When gallium aluminum antimonide (Ga2AlSb3) [I-4m2] is calculated with DFT (PBE) (remark: without LO-TO splitting), the maximum zone-center phonon frequency (no LO-TO splitting) is 317 1/cm. We ran DFT-LDA on ordered Ta0.25Nb0.75S2 [R3m] (remark: without LO-TO splitting) and found that its maximum zone-center phonon frequency (no LO-TO splitting) is 393 1/cm.